With r²SCAN, we obtain for Ta_Si substitutional defect at a 90° Shockley partial with C core in silicon carbide in No. 216 (Burgers vector 1/6⟨112⟩, line along ⟨110⟩, glide plane (111), core structure: glide set, with the double-period reconstruction, one defect per 12.3 Å of line) (remark: not checked against measurements) an ε(+1/0) − E_VBM,bulk at the core of 1.04 eV and an ε(0/-1) − E_VBM,bulk at the core of 1.17 eV.